Computed values

vdW-DF2 predicts that (3-aminopropyl)triethoxysilane adsorbed on Ru(0001), with a quarter layer of O in hcp hollows (2×2) (undissociated, 0.57 molecules/nm²) has a shortest N_ads–Ru_surf bond distance of 2.35 angstrom.